compound	space group	system	theory	average transverse strain [%]
GeSiCSn	R3m	-1% uniaxial strain along [0001]	DFT-PBEsol	0.163